Computed values

Ga2AuPdCa (P4/nmm); r2SCAN meta-GGA; near-Fermi-level density of states (DOS, window half-width ≈ 0.2 eV) 0.435 states/eV per atom
Rb2PdH4 (I4/mmm), (100) surface, 15.0 Å film; r2SCAN meta-GGA; surface formation energy 0.24 J/m2
Pt6HfSc (P4/mmm), neutral H_i defect, 32-atom cell; r2SCAN meta-GGA; near-Fermi-level density of states (DOS, window half-width ≈ 0.4 eV) 0.365 states/eV per atom
RhIrLaAs2 (P4/nmm); HISS; calculated energy gap 0.00 eV
Ga2RuCa (Pnma), (001)-oriented surface, 8.8 Å film; HISS; calculated energy gap 0.00 eV
Al4Cu5 (I4/mmm), (110)-oriented surface, 22.2 Å film; PET-MAD-S 1.6 (machine-learned potential); surface formation energy 1.46 J/m2
Mo8V3 (C2/m), (100)-oriented surface, 14.1 Å film; DFT-LDA; calculated energy gap 0.00 eV
RhTi3Hf2 (R-3m), neutral v_Ti defect, 24-atom cell, from the pure elements; r2SCAN meta-GGA (remark: doubtful: it includes the strain energy of another functional's geometry); ΔE_f 2.28 eV
Sn2CdS3 (Imm2); r2SCAN+rVV10; enthalpy of formation -0.59 eV/atom
RhFe4Cr (F-43m); HSE06 hybrid DFT; calculated energy gap 0.00 eV
Ru4Li3NaO8 (C2/m); MACE-MPA-0 (machine-learned potential); V/N 9.6 Å3/atom
AlGa3In2As6 (P-4m2), Hg_Ga defect (site 2 of 2), 1 in 6; HSE06 hybrid DFT; calculated widest band gap in the vicinity of the Fermi level 0.619 eV; calculated energy of the lowest unoccupied state relative to the highest occupied state 0.000 eV
In3NAsSb (Imm2); r2SCAN+SOC; near-Fermi-level density of states (DOS, window half-width ≈ 0.4 eV) 0.167 states/eV per atom
Sn2Pd4ScMg (R-3m), (11-20)-oriented surface, 6.8 Å film; HSE06 hybrid DFT (remark: doubtful); near-Fermi-level density of states (DOS, window half-width ≈ 0.2 eV) 0.409 states/eV per atom
Pd2GeSi (P4mm), (110) surface, 9.6 Å film; GGA-PBEsol; vacuum work function 4.74 eV
ThSe2Cl2 (C2/m); r2SCAN+D3(BJ); enthalpy of formation -1.90 eV/atom